Compound	Space group	Case	Method	Result	experiment
bismuth tungsten oxide	Aea2, no. 41	-	r2SCAN+D4	mass density 9.37 g/cm^3; energy relative to competing phases -47 meV per atom	Bi2WO6 (Pca21): density 9.5 g/cm³
SrCa2Br6	P-31m, no. 162	-	optB88-vdW	mass density 3.51 g/cm^3	-
U2Cr	P6/mmm, no. 191	-	DFT-r2SCAN	mass density 17.28 g/cm^3; energy relative to competing phases 100 meV per atom; cohesive energy Ec 4.71 eV per atom; density of states at the Fermi energy 1.00 per eV per atom	-
trirutile cobalt(II) tantalate	-	-	DFT-PBE	mass density 8.16 g/cm^3; energy relative to competing phases 44 meV per atom; cohesive energy Ec 6.81 eV per atom	-
Mg2Cd2SeS3	P-4m2	-	r2SCAN+rVV10	mass density 3.80 g/cm^3; energy relative to competing phases 38 meV per atom; cohesive energy Ec 3.47 eV per atom	-
NbNi3Zn2As3	Imm2, no. 44	-	DFT-r2SCAN	mass density 7.63 g/cm^3; energy relative to competing phases 21 meV per atom; cohesive energy Ec 3.91 eV per atom; density of states at the Fermi energy 0.03 per eV per atom	-
ThTaN2	Pnma	-	DFT-r2SCAN	mass density 13.27 g/cm^3; energy relative to competing phases 12 meV per atom; cohesive energy Ec 7.42 eV per atom; density of states at the Fermi energy 0.11 per eV per atom	-
Tl3WO3F3	Pc	-	r2SCAN+rVV10	mass density 8.43 g/cm^3; energy relative to competing phases -29 meV per atom; cohesive energy Ec 4.76 eV per atom	-
dicobalt phosphide	Fm-3m, no. 225	-	r2SCAN+rVV10	mass density 7.48 g/cm^3; energy relative to competing phases -85 meV per atom; cohesive energy Ec 4.97 eV per atom; density of states at the Fermi energy 0.44 per eV per atom	Co2P (Pnma): density 7.55 g/cm³ (X-ray)
PrTmF6	Fm-3m	-	DFT-PBE	mass density 3.92 g/cm^3; energy relative to competing phases 44 meV per atom	-
LiCrMo2O8	C2/m, no. 12	-	r2SCAN+U	mass density 4.09 g/cm^3	-
Ca2Mg4Ta3N9	P1, no. 1	-	DFT-r2SCAN	mass density 6.79 g/cm^3; cohesive energy Ec 5.64 eV per atom	-
niobium dioxide fluoride	Amm2, no. 38	-	r2SCAN+rVV10	mass density 3.89 g/cm^3; energy relative to competing phases 108 meV per atom; cohesive energy Ec 6.31 eV per atom	NbO2F (cubic, Pm-3m): density 4 g/cm³ (298 K)
Fe3Zn	Fm-3m	-	DFT-r2SCAN	mass density 7.96 g/cm^3; energy relative to competing phases 55 meV per atom; cohesive energy Ec 3.82 eV per atom; density of states at the Fermi energy 0.37 per eV per atom	-
La2FeRhO6	R-3, no. 148	-	r2SCAN+U	mass density 7.22 g/cm^3; energy relative to competing phases 9 meV per atom	-
NiPdGe2	P21/m	-	DFT-r2SCAN	mass density 8.73 g/cm^3; energy relative to competing phases 16 meV per atom; cohesive energy Ec 4.45 eV per atom; density of states at the Fermi energy 0.35 per eV per atom	-
tungsten(IV) oxydichloride	C2/c, no. 15	-	r2SCAN+U	mass density 4.61 g/cm^3	WOCl2 (monoclinic): density 5.92 g/cm³
Sr2Pt2InH2	C2/c, no. 15	non-spin-polarized	DFT-r2SCAN	mass density 8.46 g/cm^3; cohesive energy Ec 3.82 eV per atom; density of states at the Fermi energy 0.40 per eV per atom	-
K2MoRe2As3	Amm2	-	DFT-PBE	mass density 6.44 g/cm^3; energy relative to competing phases -46 meV per atom; cohesive energy Ec 4.43 eV per atom; density of states at the Fermi energy 0.16 per eV per atom	-
Tl3GeTe3	R-3	-	r2SCAN+rVV10	mass density 7.64 g/cm^3; energy relative to competing phases 22 meV per atom; cohesive energy Ec 2.92 eV per atom	Tl3GeTe3 (triclinic, P-1): density 7.68 g/cm³ (calculated from X-ray cell)
PbCdF6	R-3, no. 148	-	DFT-r2SCAN	mass density 5.77 g/cm^3; energy relative to competing phases -21 meV per atom; cohesive energy Ec 3.39 eV per atom	-
NaLiMn3As3	R3m, no. 160	-	DFT-r2SCAN	mass density 4.30 g/cm^3; cohesive energy Ec 3.18 eV per atom; density of states at the Fermi energy 0.23 per eV per atom	-
BaReO3	Pn-3, no. 201	-	DFT-r2SCAN	mass density 8.62 g/cm^3; energy relative to competing phases 154 meV per atom; cohesive energy Ec 5.82 eV per atom; density of states at the Fermi energy 0.23 per eV per atom	-
barium iron molybdenum oxide	P6_3mc, no. 186	-	DFT-r2SCAN	mass density 6.34 g/cm^3; cohesive energy Ec 5.68 eV per atom	-
TlMoO4	I4_1/a, no. 88	-	HSEsol	mass density 7.51 g/cm^3; energy relative to competing phases 85 meV per atom	-
La6Hg3Sb8	C2, no. 5	-	r2SCAN+rVV10	mass density 7.85 g/cm^3; energy relative to competing phases 57 meV per atom; cohesive energy Ec 3.97 eV per atom; density of states at the Fermi energy 0.04 per eV per atom	-
LaCdPO	P4/nmm	-	DFT-r2SCAN	mass density 6.21 g/cm^3; energy relative to competing phases 8 meV per atom; cohesive energy Ec 4.79 eV per atom	-
Na2MnO4	Fd-3m	-	r2SCAN+U	mass density 3.21 g/cm^3; energy relative to competing phases 92 meV per atom; density of states at the Fermi energy 0.20 per eV per atom	-
Y2CSe	R-3m, no. 166	-	DFT-r2SCAN	mass density 5.52 g/cm^3; cohesive energy Ec 6.01 eV per atom	-
ZrCCl8	P-1	no spin	r2SCAN+rVV10	mass density 2.44 g/cm^3; cohesive energy Ec 3.62 eV per atom	-
manganic chloride	C2/c, no. 15	-	r2SCAN+U+rVV10	mass density 3.11 g/cm^3; density of states at the Fermi energy 0.161 per eV per atom	-
BiBr3	C2/m	-	DFT-PBE	mass density 4.27 g/cm^3; energy relative to competing phases -291 meV per atom; cohesive energy Ec 2.44 eV per atom	BiBr3 (P21/c): density 5720 kg/m³, or 5.72 g/cm³ (298 K), cohesive energy 1.96 eV per atom (heats of formation)